DFT results

an O dangling bond (backed by two Hf) near the interface of amorphous HfO2 on monolayer WS2, 1.2 Å into the amorphous HfO2 from interface 1; HISS (remark: one site in one model; shallow levels aren't counted); stable charge across the gap of monolayer WS2: -1 e